[vdW-DF3-opt2] Sr2Pb4(OH)2S5 in C2: ρ = 6.16 g/cm^3
[r2SCAN+rVV10] Al2CuLiSe4 in I-4, tetragonal: ρ = 4.16 g/cm^3, ΔE vs. competing phases = 6 meV per atom, cohesive energy = 3.99 eV/atom